With r2SCAN+rVV10 with HSE06 band edges, we obtain for potassium chloride (100)/indium oxide (100) a valence band offset E<sub>v</sub>(KCl) − E<sub>v</sub>(In<sub>2</sub>O<sub>3</sub>) of -0.576 eV and a conduction band offset E<sub>c</sub>(KCl) − E<sub>c</sub>(In<sub>2</sub>O<sub>3</sub>) of 3.41 eV. Calculations on aluminum phosphide (110)/trigonal silicon nitride (10-10) with r2SCAN+rVV10 with HSE06 band edges yield a valence band offset E<sub>v</sub>(AlP) − E<sub>v</sub>(Si<sub>3</sub>N<sub>4</sub>) of 1.30 eV and a conduction band offset E<sub>c</sub>(AlP) − E<sub>c</sub>(Si<sub>3</sub>N<sub>4</sub>) of -2.58 eV. Calculations on gallium(II) sulfide (0001)/c-BN (110) with r2SCAN+rVV10 with HSE06 band edges yield a valence band offset E<sub>v</sub>(GaS) − E<sub>v</sub>(BN) of 1.90 eV and a conduction band offset E<sub>c</sub>(GaS) − E<sub>c</sub>(BN) of -1.61 eV. With r2SCAN+rVV10 with HSE06 band edges, we obtain for calcium zirconate (001)/copper indium sulfide (110), coincidence cell 2 a valence band offset E<sub>v</sub>(CaZrO<sub>3</sub>) − E<sub>v</sub>(CuInS<sub>2</sub>) of -2.45 eV and a conduction band offset E<sub>c</sub>(CaZrO<sub>3</sub>) − E<sub>c</sub>(CuInS<sub>2</sub>) of 1.99 eV. With r2SCAN+rVV10 with HSE06 band edges, we obtain for Pm-3m KZnF3(100) on P63/mmc CuAlO2(10-10) a valence band offset E<sub>v</sub>(KZnF<sub>3</sub>) − E<sub>v</sub>(CuAlO<sub>2</sub>) of -3.47 eV and a conduction band offset E<sub>c</sub>(KZnF<sub>3</sub>) − E<sub>c</sub>(CuAlO<sub>2</sub>) of -0.596 eV. With r2SCAN+rVV10 with HSE06 band edges, we obtain for calcium hexafluoroplatinate (10-11)/zinc diphosphide (001) a valence band offset E<sub>v</sub>(CaPtF<sub>6</sub>) − E<sub>v</sub>(ZnP<sub>2</sub>) of -2.46 eV and a conduction band offset E<sub>c</sub>(CaPtF<sub>6</sub>) − E<sub>c</sub>(ZnP<sub>2</sub>) of 0.0658 eV. Calculations on aluminum fluoride (01-12)/ferroelectric orthorhombic zirconia (110) with r2SCAN+rVV10 with HSE06 band edges yield a valence band offset E<sub>v</sub>(AlF<sub>3</sub>) − E<sub>v</sub>(ZrO<sub>2</sub>) of -4.58 eV and a conduction band offset E<sub>c</sub>(AlF<sub>3</sub>) − E<sub>c</sub>(ZrO<sub>2</sub>) of 0.663 eV. Calculations on Fm-3m CeO2(111) on R-3m TlErS2(0001) with r2SCAN+rVV10 with HSE06 band edges (remark: 4f levels left out) yield a valence band offset E<sub>v</sub>(CeO<sub>2</sub>) − E<sub>v</sub>(TlErS<sub>2</sub>) of -2.77 eV and a conduction band offset E<sub>c</sub>(CeO<sub>2</sub>) − E<sub>c</sub>(TlErS<sub>2</sub>) of -1.10 eV. With r2SCAN+rVV10 with HSE06 band edges, we obtain for aluminum phosphide (110)/Sr<sub>2</sub>Sn (100), coincidence cell 2 a valence band offset E<sub>v</sub>(AlP) − E<sub>v</sub>(Sr<sub>2</sub>Sn) of -1.66 eV and a conduction band offset E<sub>c</sub>(AlP) − E<sub>c</sub>(Sr<sub>2</sub>Sn) of 0.0757 eV. Calculations on tetragonal hafnium oxide (001)/strontium titanate (100) with r2SCAN+rVV10 with HSE06 band edges yield a valence band offset E<sub>v</sub>(HfO<sub>2</sub>) − E<sub>v</sub>(SrTiO<sub>3</sub>) of -1.01 eV and a conduction band offset E<sub>c</sub>(HfO<sub>2</sub>) − E<sub>c</sub>(SrTiO<sub>3</sub>) of 1.96 eV. Calculations on R-3m ScAlCO(01-12) on P42/mnm SnO2(110) with r2SCAN+rVV10 with HSE06 band edges yield a valence band offset E<sub>v</sub>(ScAlCO) − E<sub>v</sub>(SnO<sub>2</sub>) of 3.44 eV and a conduction band offset E<sub>c</sub>(ScAlCO) − E<sub>c</sub>(SnO<sub>2</sub>) of 1.75 eV. With r2SCAN+rVV10 with HSE06 band edges, we obtain for Fm-3m MnSe(100) on Fm-3m MgSe(100) a valence band offset E<sub>v</sub>(MnSe) − E<sub>v</sub>(MgSe) of 0.902 eV and a conduction band offset E<sub>c</sub>(MnSe) − E<sub>c</sub>(MgSe) of 0.563 eV. With r2SCAN+rVV10 with HSE06 band edges, we obtain for Fm-3m KF(100) on I-42d AgAlTe2(110) a valence band offset E<sub>v</sub>(KF) − E<sub>v</sub>(AgAlTe<sub>2</sub>) of -3.60 eV and a conduction band offset E<sub>c</sub>(KF) − E<sub>c</sub>(AgAlTe<sub>2</sub>) of 2.84 eV. With r2SCAN+rVV10 with HSE06 band edges, we obtain for xenon (100)/bismuth silicon oxide (100) a valence band offset E<sub>v</sub>(Xe) − E<sub>v</sub>(Bi<sub>12</sub>SiO<sub>20</sub>) of -1.52 eV and a conduction band offset E<sub>c</sub>(Xe) − E<sub>c</sub>(Bi<sub>12</sub>SiO<sub>20</sub>) of 2.07 eV. With r2SCAN+rVV10 with HSE06 band edges, we obtain for lanthanum lutetium oxide (100)/lanthanum yttrium oxide (100) a valence band offset E<sub>v</sub>(LaLuO<sub>3</sub>) − E<sub>v</sub>(LaYO<sub>3</sub>) of -0.0379 eV and a conduction band offset E<sub>c</sub>(LaLuO<sub>3</sub>) − E<sub>c</sub>(LaYO<sub>3</sub>) of 0.162 eV. Calculations on Fm-3m ZrO2(111) on Fm-3m HfO2(111) with r2SCAN+rVV10 with HSE06 band edges yield a valence band offset E<sub>v</sub>(ZrO<sub>2</sub>) − E<sub>v</sub>(HfO<sub>2</sub>) of -0.135 eV and a conduction band offset E<sub>c</sub>(ZrO<sub>2</sub>) − E<sub>c</sub>(HfO<sub>2</sub>) of -0.571 eV. Calculations on magnesium oxide (100)/gallium arsenide (110) with r2SCAN+rVV10 with HSE06 band edges yield a valence band offset E<sub>v</sub>(MgO) − E<sub>v</sub>(GaAs) of -1.17 eV and a conduction band offset E<sub>c</sub>(MgO) − E<sub>c</sub>(GaAs) of 4.22 eV. Experiment gives the interface of GaAs with MgO a valence band offset of 4.2 eV (GaAs's edge is the higher, n-type GaAs). Experiment gives the interface of MgO with GaAs a conduction band offset of 2.2 eV (in size, (001) face, MgO on GaAs(001), photoemission). Calculations on magnesium fluoride (110)/trigonal praseodymium(III) oxide (0001) with r2SCAN+rVV10 with HSE06 band edges (remark: 4f levels left out) yield a valence band offset E<sub>v</sub>(MgF<sub>2</sub>) − E<sub>v</sub>(Pr<sub>2</sub>O<sub>3</sub>) of -4.00 eV and a conduction band offset E<sub>c</sub>(MgF<sub>2</sub>) − E<sub>c</sub>(Pr<sub>2</sub>O<sub>3</sub>) of 0.431 eV. Calculations on chromia (0001)/rhombohedral alumina (0001) with r2SCAN+rVV10 with HSE06 band edges yield a valence band offset E<sub>v</sub>(Cr<sub>2</sub>O<sub>3</sub>) − E<sub>v</sub>(Al<sub>2</sub>O<sub>3</sub>) of 1.35 eV and a conduction band offset E<sub>c</sub>(Cr<sub>2</sub>O<sub>3</sub>) − E<sub>c</sub>(Al<sub>2</sub>O<sub>3</sub>) of -2.30 eV. Calculations on silicon (110)/cubic lanthanum aluminate (110), coincidence cell 2 with r2SCAN+rVV10 with HSE06 band edges yield a valence band offset E<sub>v</sub>(Si) − E<sub>v</sub>(LaAlO<sub>3</sub>) of 4.24 eV and a conduction band offset E<sub>c</sub>(Si) − E<sub>c</sub>(LaAlO<sub>3</sub>) of 0.488 eV. In the lab, the interface of Si with LaAlO3 shows a valence band offset of 3.1 eV (Si's edge is the higher, film). In the lab, the interface of Si with LaAlO3 (amorphous) shows a conduction band offset of 1.8 eV (LaAlO3's edge is the higher, film). Calculations on bismuth oxybromide (001)/sodium yttrium sulfide (10-14) with r2SCAN+rVV10 with HSE06 band edges yield a valence band offset E<sub>v</sub>(BiOBr) − E<sub>v</sub>(NaYS<sub>2</sub>) of -2.05 eV and a conduction band offset E<sub>c</sub>(BiOBr) − E<sub>c</sub>(NaYS<sub>2</sub>) of -2.44 eV. Calculations on Ag<sub>2</sub>SiS<sub>3</sub> (10-1)/trigonal lanthanum oxide (0001) with r2SCAN+rVV10 with HSE06 band edges yield a valence band offset E<sub>v</sub>(Ag<sub>2</sub>SiS<sub>3</sub>) − E<sub>v</sub>(La<sub>2</sub>O<sub>3</sub>) of 0.889 eV and a conduction band offset E<sub>c</sub>(Ag<sub>2</sub>SiS<sub>3</sub>) − E<sub>c</sub>(La<sub>2</sub>O<sub>3</sub>) of -1.88 eV. Calculations on MgAs<sub>4</sub> (101)/tetragonal germanium dioxide (100) with r2SCAN+rVV10 with HSE06 band edges yield a valence band offset E<sub>v</sub>(MgAs<sub>4</sub>) − E<sub>v</sub>(GeO<sub>2</sub>) of 3.59 eV and a conduction band offset E<sub>c</sub>(MgAs<sub>4</sub>) − E<sub>c</sub>(GeO<sub>2</sub>) of 1.24 eV. Calculations on calcium oxide (100)/monoclinic hafnium oxide (11-1) with r2SCAN+rVV10 with HSE06 band edges yield a valence band offset E<sub>v</sub>(CaO) − E<sub>v</sub>(HfO<sub>2</sub>) of 1.30 eV and a conduction band offset E<sub>c</sub>(CaO) − E<sub>c</sub>(HfO<sub>2</sub>) of 0.943 eV.